First-principles data

According to r2SCAN meta-GGA, Ag4AuZn in Amm2 has a field gradient Vzz (Zn) of 0.84 ×10²¹ V/m², a field gradient's asymmetry (Zn) of 0.73, a quadrupole coupling size (Zn) of 2.49 MHz and a highest NQR line (Zn) of 0.690 MHz. According to r2SCAN+rVV10, C14H16Cl2PtS2 in P-1 has a field gradient Vzz (S) of -18.7 ×10²¹ V/m², a field gradient's asymmetry (S) of 0.54, a quadrupole coupling size (S) of 31.3 MHz, a highest NQR line (S) of 16.4 MHz, a field gradient Vzz (Cl) of 21.7 ×10²¹ V/m² and a field gradient's asymmetry (Cl) of 0.16. At the r2SCAN+U level, GaIn₂CeCl₆ in P2₁/c shows a field gradient Vzz (In) of 1.34 ×10²¹ V/m², a field gradient's asymmetry (In) of 0.69, a quadrupole coupling size (In) of 25.0 MHz, a highest NQR line (In) of 4.00 MHz, a field gradient Vzz (Ga) of 0.95 ×10²¹ V/m² and a field gradient's asymmetry (Ga) of 0.42. At the r2SCAN meta-GGA level, Ca6AsN2Br3 in C2/m shows a field gradient Vzz (As) of 2.83 ×10²¹ V/m², a field gradient's asymmetry (As) of 0.04, a quadrupole coupling size (As) of 21.3 MHz, a highest NQR line (As) of 10.6 MHz, a field gradient Vzz (N) of 1.04 ×10²¹ V/m² and a field gradient's asymmetry (N) of 0.03.